Relaxed structures from a DFT study of interstitial C at the threading mixed (a+c) dislocation in AlN (P63mc)

They can include metastable forms and reference structures, such as a clean host or a free molecule. Learned potentials proposed many of the starting structures, and made any amorphous part.

The defect in the dipole's cell (Al336CN336), relaxed in r2SCAN:
673
Lattice="18.421 -18.8895 1.8583 18.7425 18.8895 -2.6399 0 0 9.9566" pbc="T T T"
N 22.891 11.659 -1.549
N 16.704 11.75 -1.477
Al 27.479 7.24 -1.387
N 19.828 11.701 -1.431
N 15.302 14.507 -1.376
Al 25.935 9.854 -1.266
N 18.466 14.419 -1.256
N 21.556 14.377 -1.285
Al 24.42 7.217 -1.075
Al 13.498 9.956 -1.147
Al 26.018 4.595 -1.03
Al 15.107 7.212 -0.997
Al 22.869 9.876 -1
Al 24.46 12.52 -1.021
N 17.312 17.143 -0.973
N 20.395 17.095 -0.979
Al 18.251 7.221 -0.884
Al 21.356 7.207 -0.91
Al 16.651 9.929 -0.943
Al 19.781 9.9 -0.894
Al 15.139 12.665 -0.939
Al 27.755 2.076 -0.77
Al 16.825 4.52 -0.795
Al 19.941 4.523 -0.767
Al 23.008 4.527 -0.839
Al 18.299 12.602 -0.8
Al 21.404 12.571 -0.826
Al 24.787 1.859 -0.668
Al 34.633 0.976 -0.631
Al 31.699 1.323 -0.555
Al 18.669 1.819 -0.575
Al 21.742 1.821 -0.598
Al 16.954 15.329 -0.609
Al 20.067 15.283 -0.582
Al 29.591 -0.365 -0.538
Al 23.584 -0.879 -0.381
Al 26.655 -0.789 -0.399
N 31.916 4.694 -0.285
Al 18.91 18.008 -0.279
Al 25.459 -3.555 -0.101
Al 9.448 0.451 -0.071
Al 33.461 3.729 -0.075
N 30.395 -4.273 -0.016
N 7.109 4.423 -0.012
Al 28.665 -3.427 0.115
Al 6.567 0.777 0.056
Al 3.525 0.865 0.063
Al 27.198 -6.224 0.193
Al 13.182 -3.69 0.238
N 28.895 4.76 0.35
N 8.843 7.114 0.308
Al 5.447 3.542 0.39
Al 30.435 3.777 0.482
N 10.382 4.28 0.484
N 27.422 7.282 0.495
N 10.411 9.936 0.466
Al 30.36 -6.113 0.554
N 8.719 -4.674 0.635
Al 8.631 3.439 0.606
N 25.889 9.89 0.62
Al 11.77 -6.383 0.712
Al 7.205 6.217 0.705
N 11.967 7.13 0.659
N 7.172 -7.279 0.792
N 26.025 4.569 0.848
N 24.399 7.218 0.81
N 13.521 9.961 0.771
N 32.63 -1.595 0.882
Al 29.006 6.447 0.934
N 15.122 7.203 0.916
N 22.843 9.892 0.892
N 24.409 12.563 0.868
Al 10.254 -9.028 0.981
Al 10.275 -3.888 1.002
N 13.676 4.418 0.968
Al 10.367 6.135 1.048
N 18.261 7.215 1.02
N 21.354 7.205 0.986
N 16.66 9.935 0.965
N 19.773 9.909 1.005
N 15.157 12.683 0.972
Al 32.232 -3.408 1.078
N 27.939 1.996 1.099
N 16.847 4.5 1.113
N 19.96 4.51 1.133
N 23.024 4.513 1.053
Al 27.463 9.026 1.055
N 18.285 12.624 1.103
N 21.37 12.599 1.07
Al 8.745 -6.422 1.205
N 5.821 -4.578 1.165
N 24.85 1.833 1.224
Al 11.939 8.987 1.202
N 29.556 -0.452 1.33
N 34.593 1.005 1.268
N 31.579 1.265 1.311
N 12.503 1.613 1.332
N 15.604 1.764 1.318
N 18.694 1.802 1.328
N 21.776 1.804 1.301
Al 25.97 6.36 1.315
N 20.017 15.319 1.319
N 16.913 15.357 1.296
Al 27.627 3.799 1.405
Al 13.554 6.266 1.422
Al 24.401 8.991 1.375
Al 13.519 11.799 1.364
N 7.797 -1.973 1.498
N 20.523 -0.91 1.536
N 23.605 -0.898 1.518
N 26.663 -0.823 1.488
Al 12.16 3.442 1.544
Al 22.916 6.311 1.548
Al 15.073 9.033 1.463
Al 22.906 11.655 1.54
N 4.73 -1.839 1.603
N 11.323 -1.335 1.635
N 14.354 -0.998 1.638
N 17.44 -0.922 1.573
Al 34.268 -0.812 1.592
Al 24.596 3.64 1.644
Al 16.707 6.32 1.6
Al 19.829 6.316 1.637
Al 18.215 9.02 1.583
Al 21.325 8.994 1.555
Al 16.69 11.735 1.594
Al 19.825 11.69 1.648
N 18.86 18.05 1.619
N 22.342 -14.382 1.712
N 19.233 -14.334 1.727
Al 7.383 -3.754 1.729
N 22.348 -3.618 1.74
Al 15.316 3.584 1.721
Al 15.262 14.468 1.687
N 19.246 -3.62 1.76
N 25.484 -3.581 1.806
Al 31.311 -0.53 1.758
N 9.42 0.484 1.791
Al 26.477 1.015 1.849
Al 18.44 3.615 1.779
Al 21.534 3.614 1.756
N 33.423 3.749 1.787
Al 18.442 14.393 1.819
Al 21.54 14.356 1.798
Al 18.903 -17.984 1.948
N 16.189 -14.26 1.879
N 20.941 -11.683 1.876
N 24.089 -11.726 1.935
N 22.555 -9.014 1.94
N 20.942 -6.318 1.882
N 24.071 -6.313 1.923
N 16.177 -3.64 1.868
N 6.573 0.817 1.945
Al 23.362 0.92 1.938
Al 29.678 1.555 1.929
N 17.842 -11.644 1.973
N 19.433 -8.993 1.962
N 17.843 -6.316 1.965
Al 4.392 -3.647 1.978
N 28.676 -3.435 2.007
Al 14.128 0.832 2.013
N 3.537 0.894 1.961
Al 17.193 0.895 1.995
Al 20.273 0.904 1.978
Al 33.139 1.96 2.041
N 16.34 -8.99 2.132
N 25.702 -9.012 2.064
N 27.226 -6.238 2.103
N 13.157 -3.764 2.105
Al 17.289 17.117 2.097
Al 20.366 17.07 2.096
Al 20.755 -15.293 2.214
N 14.76 -11.616 2.238
N 14.781 -6.348 2.187
Al 19.018 -1.807 2.213
Al 22.103 -1.8 2.187
Al 25.199 -1.749 2.195
Al 28.297 -1.578 2.165
Al 11.178 0.519 2.179
Al 17.696 -15.254 2.293
Al 15.949 -1.83 2.286
Al 9.489 -1.488 2.333
Al 6.348 -1.019 2.278
Al 3.248 -0.926 2.333
N 5.468 3.576 2.298
N 30.361 3.572 2.328
Al 22.484 -12.61 2.427
Al 20.819 -4.508 2.383
Al 23.942 -4.489 2.406
Al 12.902 -1.974 2.398
Al 19.382 -12.578 2.452
Al 20.988 -9.899 2.516
N 13.269 -8.977 2.452
Al 19.408 -7.202 2.529
Al 22.513 -7.206 2.5
N 30.41 -6.113 2.476
Al 17.743 -4.513 2.457
Al 27.128 -4.383 2.549
N 8.646 3.442 2.497
Al 16.321 -12.532 2.635
Al 17.902 -9.881 2.62
Al 24.113 -9.92 2.561
Al 25.657 -7.178 2.606
N 11.719 -6.348 2.591
N 7.232 6.234 2.615
N 11.721 -11.591 2.673
Al 16.345 -7.213 2.695
Al 14.722 -4.559 2.656
Al 8.202 1.596 2.651
Al 5.128 1.745 2.658
Al 2.058 1.803 2.662
Al 31.899 4.506 2.71
Al 27.252 -9.932 2.757
N 10.149 -3.666 2.773
N 28.974 6.318 2.817
Al 14.837 -9.869 2.879
N 10.204 -8.995 2.863
Al 28.804 -7.1 2.869
N 27.427 8.969 2.938
Al 13.285 -12.491 3.046
Al 13.299 -7.216 3.013
N 32.177 -3.423 2.965
N 10.422 6.135 2.97
N 8.689 -6.364 3.085
Al 11.708 -4.56 3.107
Al 30.437 -4.276 3.071
Al 7.111 4.383 3.051
N 11.975 8.975 3.119
N 25.924 6.318 3.199
Al 11.789 -9.854 3.269
N 27.538 3.692 3.282
N 13.582 6.25 3.333
N 24.367 8.97 3.264
N 13.544 11.81 3.281
N 12.142 3.452 3.436
N 22.881 6.286 3.442
Al 8.813 7.101 3.369
N 15.091 9.031 3.374
N 22.891 11.659 3.43
Al 10.265 -7.25 3.455
N 34.228 -0.773 3.488
N 24.543 3.598 3.534
Al 29.164 4.545 3.482
N 16.704 6.306 3.506
N 19.807 6.3 3.537
N 18.213 9.021 3.487
N 21.307 8.987 3.451
Al 10.384 9.928 3.527
N 19.826 11.704 3.548
N 16.7 11.76 3.504
N 7.284 -3.667 3.596
N 31.287 -0.557 3.633
N 15.295 3.563 3.628
Al 10.423 4.304 3.568
Al 27.496 7.215 3.581
N 15.288 14.538 3.609
N 26.4 0.95 3.748
N 18.409 3.589 3.683
N 21.492 3.583 3.654
Al 11.949 7.138 3.719
Al 25.939 9.847 3.714
N 18.463 14.427 3.724
N 21.555 14.378 3.693
N 18.9 -17.954 3.849
Al 8.838 -4.628 3.753
N 23.309 0.879 3.838
N 29.529 1.327 3.814
Al 13.498 9.96 3.831
Al 7.216 -7.254 3.893
N 4.324 -3.6 3.87
N 14.101 0.795 3.909
N 17.157 0.86 3.894
N 20.229 0.87 3.878
N 33.058 2.017 3.916
Al 26.061 4.586 3.934
Al 24.43 7.211 3.902
Al 32.644 -1.65 3.976
Al 13.652 4.458 4.029
Al 15.107 7.214 3.982
Al 16.649 9.934 4.035
Al 22.871 9.874 3.978
Al 24.461 12.518 3.958
Al 15.133 12.68 4.04
N 20.393 17.098 3.999
N 17.307 17.165 4.004
N 20.767 -15.267 4.118
N 18.976 -1.842 4.112
N 22.064 -1.834 4.089
N 25.16 -1.794 4.1
N 28.237 -1.673 4.07
N 11.159 0.549 4.054
Al 23.025 4.524 4.137
Al 18.252 7.222 4.094
Al 21.359 7.206 4.068
Al 19.781 9.901 4.084
N 17.691 -15.229 4.191
N 15.907 -1.871 4.183
N 9.43 -1.381 4.235
N 6.288 -0.964 4.182
N 3.19 -0.878 4.233
Al 31.407 1.244 4.232
Al 27.857 2.024 4.164
Al 16.827 4.52 4.183
Al 19.947 4.523 4.211
Al 18.297 12.608 4.179
Al 21.404 12.571 4.152
N 19.379 -12.56 4.35
N 22.495 -12.589 4.331
Al 5.832 -4.598 4.263
N 20.789 -4.531 4.283
N 23.925 -4.514 4.313
N 12.882 -2.031 4.278
Al 34.517 0.969 4.339
Al 24.828 1.854 4.293
N 20.982 -9.892 4.416
N 19.383 -7.212 4.425
N 22.504 -7.214 4.405
N 17.7 -4.544 4.352
Al 29.581 -0.513 4.406
Al 12.504 1.676 4.402
Al 15.588 1.792 4.392
Al 18.673 1.819 4.403
Al 21.754 1.821 4.377
Al 16.955 15.345 4.369
Al 20.068 15.285 4.396
N 16.301 -12.523 4.524
N 17.879 -9.878 4.513
N 24.123 -9.915 4.469
N 25.665 -7.194 4.52
N 14.659 -4.598 4.541
N 27.121 -4.43 4.468
N 8.149 1.66 4.542
Al 17.422 -17.043 4.58
N 16.3 -7.232 4.585
Al 7.743 -2.045 4.597
Al 20.502 -0.893 4.614
Al 23.583 -0.876 4.598
Al 26.653 -0.791 4.581
N 2.001 1.846 4.56
N 5.081 1.793 4.556
N 31.789 4.567 4.621
N 27.28 -9.942 4.674
Al 4.697 -1.869 4.68
Al 11.292 -1.218 4.73
Al 14.34 -0.958 4.714
Al 17.422 -0.899 4.65
Al 18.913 18.011 4.703
Al 19.261 -14.371 4.811
Al 22.359 -14.412 4.788
N 14.794 -9.893 4.769
N 28.837 -7.119 4.788
Al 19.232 -3.603 4.838
Al 22.327 -3.6 4.813
Al 33.393 3.695 4.841
N 13.234 -12.557 4.921
N 13.241 -7.252 4.898
Al 25.458 -3.557 4.872
Al 9.446 0.452 4.907
Al 16.227 -14.318 4.982
Al 20.952 -11.696 4.954
Al 24.083 -11.739 5.004
Al 19.441 -8.993 5.044
Al 22.548 -9.012 5.015
Al 17.847 -6.307 5.049
Al 20.934 -6.306 4.959
Al 24.052 -6.299 4.995
N 11.623 -4.645 4.975
N 30.383 -4.261 4.962
Al 16.175 -3.617 4.953
Al 6.561 0.779 5.034
Al 3.509 0.867 5.041
N 7.105 4.423 4.966
Al 17.869 -11.666 5.059
Al 25.681 -9.014 5.13
Al 28.644 -3.444 5.093
N 11.74 -9.901 5.152
Al 16.362 -8.998 5.222
Al 27.194 -6.23 5.17
Al 13.181 -3.692 5.217
Al 14.806 -11.671 5.341
N 10.207 -7.292 5.336
Al 14.8 -6.334 5.283
N 8.842 7.113 5.287
Al 5.441 3.542 5.368
N 29.092 4.522 5.395
N 10.411 9.934 5.444
Al 13.31 -9.005 5.546
Al 30.359 -6.106 5.529
N 10.38 4.279 5.462
N 27.457 7.211 5.457
N 8.719 -4.676 5.614
Al 8.628 3.439 5.583
N 11.967 7.13 5.637
N 25.906 9.865 5.598
Al 11.77 -6.387 5.692
Al 7.203 6.216 5.683
N 13.521 9.962 5.748
Al 11.794 -11.651 5.781
N 7.172 -7.282 5.773
Al 30.62 3.571 5.809
N 26.047 4.559 5.811
N 24.413 7.208 5.789
N 24.415 12.553 5.845
N 32.64 -1.529 5.895
N 13.676 4.418 5.946
Al 29.038 6.331 5.862
N 15.122 7.203 5.894
N 16.659 9.937 5.942
N 22.849 9.887 5.869
N 15.152 12.695 5.949
Al 10.261 -9.036 5.964
Al 10.276 -3.89 5.984
N 27.843 1.932 6.035
N 23.031 4.511 6.029
Al 10.367 6.134 6.026
N 18.261 7.216 5.998
N 21.358 7.204 5.964
Al 27.48 8.978 6.021
N 19.775 9.909 5.983
N 21.373 12.595 6.048
N 5.82 -4.579 6.144
Al 32.229 -3.366 6.085
N 31.316 1.556 6.136
N 16.847 4.5 6.091
N 19.962 4.51 6.111
N 18.286 12.624 6.08
Al 8.746 -6.425 6.185
N 34.501 1.044 6.246
N 24.834 1.827 6.194
Al 11.94 8.986 6.18
N 29.584 -0.597 6.282
N 12.503 1.612 6.31
N 15.603 1.763 6.296
N 18.693 1.802 6.305
N 21.771 1.804 6.277
Al 25.982 6.342 6.296
Al 13.519 11.799 6.343
N 20.019 15.317 6.297
N 16.915 15.361 6.271
Al 27.607 3.722 6.358
Al 13.554 6.265 6.4
Al 15.074 9.033 6.441
Al 24.408 8.982 6.352
N 17.349 -17.001 6.477
N 7.797 -1.974 6.477
N 20.523 -0.911 6.515
N 23.606 -0.899 6.5
N 26.674 -0.834 6.485
Al 12.16 3.442 6.522
Al 22.921 6.309 6.524
Al 21.328 8.992 6.532
Al 22.91 11.65 6.518
N 4.729 -1.838 6.581
N 11.322 -1.337 6.613
N 14.353 -1 6.617
N 17.439 -0.923 6.551
Al 34.281 -0.788 6.597
Al 24.601 3.637 6.617
Al 16.708 6.32 6.578
Al 19.83 6.316 6.614
Al 18.216 9.02 6.561
Al 16.688 11.739 6.571
Al 19.826 11.689 6.626
N 18.87 18.048 6.601
N 22.333 -14.383 6.692
N 19.213 -14.341 6.708
Al 7.384 -3.755 6.707
N 19.245 -3.622 6.738
N 22.347 -3.62 6.718
Al 31.331 -0.439 6.721
Al 29.4 1.216 6.726
Al 15.316 3.584 6.699
Al 21.536 3.614 6.732
N 33.34 3.812 6.734
Al 15.261 14.48 6.668
N 16.176 -3.643 6.847
N 25.482 -3.59 6.78
N 9.419 0.484 6.77
Al 18.441 3.615 6.757
Al 18.443 14.392 6.797
Al 21.543 14.353 6.776
Al 18.86 -17.983 6.924
N 16.154 -14.283 6.867
N 20.935 -11.686 6.854
N 24.086 -11.728 6.914
N 19.428 -8.997 6.941
N 22.552 -9.016 6.919
N 17.84 -6.32 6.944
N 20.94 -6.32 6.86
N 24.069 -6.316 6.901
N 6.57 0.817 6.923
N 3.527 0.895 6.938
Al 23.346 0.919 6.916
Al 26.408 0.993 6.857
N 17.83 -11.654 6.951
N 25.7 -9.016 7.042
Al 4.392 -3.647 6.956
N 28.663 -3.467 6.998
Al 14.128 0.831 6.991
Al 17.192 0.894 6.973
Al 20.269 0.904 6.956
Al 33.068 2.026 7.029
N 16.331 -9.002 7.112
N 27.221 -6.248 7.082
N 13.155 -3.768 7.084
Al 17.298 17.108 7.083
Al 20.373 17.065 7.076
Al 20.742 -15.294 7.193
N 14.743 -11.653 7.228
N 14.777 -6.355 7.167
Al 19.018 -1.809 7.192
Al 22.102 -1.802 7.167
Al 25.196 -1.762 7.174
Al 28.293 -1.637 7.183
Al 11.178 0.519 7.157
Al 17.669 -15.261 7.276
Al 15.948 -1.832 7.265
Al 9.488 -1.486 7.311
Al 6.348 -1.019 7.257
Al 3.248 -0.925 7.311
N 5.463 3.576 7.275
Al 19.375 -12.582 7.431
Al 22.48 -12.612 7.406
N 13.263 -8.994 7.428
Al 17.741 -4.516 7.436
Al 20.818 -4.509 7.361
Al 23.94 -4.493 7.385
Al 12.901 -1.977 7.377
Al 20.986 -9.901 7.494
Al 24.111 -9.922 7.539
Al 19.406 -7.204 7.507
Al 22.511 -7.208 7.479
N 30.411 -6.114 7.452
Al 27.116 -4.404 7.534
N 8.643 3.442 7.473
Al 16.312 -12.548 7.619
Al 17.898 -9.888 7.599
Al 25.653 -7.185 7.586
N 11.719 -6.357 7.57
Al 14.721 -4.564 7.635
Al 8.201 1.596 7.629
Al 5.125 1.745 7.635
Al 2.049 1.804 7.637
N 7.231 6.234 7.592
N 11.727 -11.629 7.653
Al 27.251 -9.933 7.735
Al 16.341 -7.221 7.673
N 30.337 3.615 7.694
N 28.943 6.36 7.74
N 10.211 -9.015 7.843
Al 28.804 -7.103 7.846
N 10.15 -3.673 7.753
Al 31.958 4.627 7.84
Al 14.827 -9.891 7.855
N 10.421 6.135 7.948
N 27.422 8.977 7.907
Al 13.263 -12.579 7.987
Al 13.297 -7.228 7.991
N 32.164 -3.385 7.959
Al 7.109 4.383 8.029
N 8.693 -6.375 8.063
Al 11.708 -4.568 8.086
Al 30.432 -4.283 8.051
N 11.974 8.974 8.097
Al 11.79 -9.886 8.25
N 27.45 3.681 8.218
N 25.917 6.323 8.185
N 24.366 8.972 8.241
N 13.581 6.25 8.311
Al 8.812 7.101 8.347
N 13.545 11.804 8.26
Al 10.266 -7.266 8.432
N 12.141 3.452 8.414
N 22.876 6.287 8.419
N 15.091 9.029 8.352
N 21.307 8.987 8.428
N 34.253 -0.757 8.483
N 24.515 3.597 8.511
Al 10.423 4.305 8.546
Al 28.963 4.662 8.481
N 16.703 6.306 8.484
N 19.805 6.299 8.515
N 18.214 9.018 8.464
Al 10.383 9.928 8.506
N 7.286 -3.672 8.572
N 31.337 -0.371 8.588
N 29.301 1.366 8.566
N 15.294 3.563 8.606
N 21.481 3.582 8.631
Al 8.838 -4.636 8.73
N 18.405 3.589 8.661
Al 11.949 7.138 8.697
N 18.872 -17.949 8.823
N 4.327 -3.604 8.848
N 23.288 0.876 8.817
N 26.344 0.953 8.756
C 30.302 2.532 8.839
Al 7.223 -7.271 8.867
Al 32.623 -1.594 8.946
N 14.101 0.796 8.887
N 17.155 0.86 8.872
N 20.222 0.869 8.857
N 33.262 2.087 8.896
N 11.16 0.548 9.032
Al 13.652 4.458 9.007
N 20.756 -15.266 9.094
N 18.977 -1.842 9.091
N 22.064 -1.837 9.067
N 25.166 -1.801 9.074
N 28.293 -1.616 9.064
N 17.664 -15.222 9.17
Al 5.836 -4.605 9.24
N 15.907 -1.87 9.161
N 9.431 -1.383 9.213
N 6.291 -0.967 9.16
N 3.195 -0.881 9.212
N 19.373 -12.559 9.327
N 22.492 -12.589 9.308
N 17.701 -4.543 9.33
N 20.79 -4.532 9.261
N 23.927 -4.514 9.292
N 12.883 -2.03 9.256
N 20.982 -9.892 9.394
N 24.123 -9.915 9.448
N 19.383 -7.211 9.403
N 22.504 -7.214 9.383
Al 12.504 1.676 9.38
Al 15.586 1.793 9.37
N 16.293 -12.515 9.504
N 17.879 -9.877 9.491
N 25.667 -7.192 9.499
N 14.661 -4.596 9.519
N 27.129 -4.418 9.45
N 8.153 1.66 9.52
N 2.029 1.848 9.534
N 5.091 1.793 9.533
Al 17.4 -17.034 9.555
N 16.302 -7.229 9.562
Al 7.746 -2.049 9.575
Al 17.423 -0.899 9.628
Al 20.502 -0.893 9.591
N 14.792 -9.88 9.742
N 27.28 -9.942 9.652
Al 4.702 -1.873 9.658
Al 11.293 -1.218 9.708
Al 14.341 -0.958 9.692
Al 19.251 -14.37 9.789
Al 22.355 -14.412 9.765
N 28.837 -7.12 9.765
Al 19.233 -3.603 9.816
Al 22.328 -3.601 9.792
N 13.213 -12.532 9.877
Al 20.95 -11.697 9.932
N 13.241 -7.248 9.875
Al 20.934 -6.306 9.938
Al 16.176 -3.616 9.931
Al 16.201 -14.311 9.952
Al 17.866 -11.663 10.039
Al 24.082 -11.739 9.982
Al 19.441 -8.993 10.022
Al 22.548 -9.012 9.993
Al 17.848 -6.305 10.027
Al 24.053 -6.299 9.974
N 11.625 -4.644 9.954
N 11.739 -9.889 10.131
Al 25.681 -9.013 10.109
Al 16.363 -8.993 10.198
Al 14.799 -11.649 10.307
N 10.207 -7.287 10.312
Al 14.801 -6.332 10.26
Al 13.309 -8.997 10.524
Al 11.767 -11.633 10.752
N 17.426 -16.99 11.443
